DFT results

| Compound | Space group | Case | Method | Remark | Effective mass of electrons [m₀] |
|---|---|---|---|---|---|
| RbInSe2 | R-3m | - | mBJ | doubtful | 0.45 |
| fluorite CaF2 | - | at 8 GPa | GGA-PBE | - | 0.56 |
| ordered K0.75Na1.25S | P-43m | - | r²SCAN+D4 | - | 0.34 |
| BN | F-43m | - | GGA-PBEsol | - | 0.38 |